{"formula": "NbMoAs₃", "sg": "C2/m", "case": "germanium-for-arsenic substitution (next to 3 Mo and 1 Nb), substituted fraction x = 1/18", "xc": "PBEsol", "N(E) within ~0.4 eV of EF [states/eV per atom]": 0.459}
{"formula": "β-Ga₂Se₃", "sg": "Cc", "case": "cadmium-for-gallium substitution (site 2 of 2), substituted fraction x = 1/20", "xc": "r2SCAN", "total magnetic moment per cell [μB]": 0.917, "highest spin magnetic moment among all atomic sites [μB]": 0.255}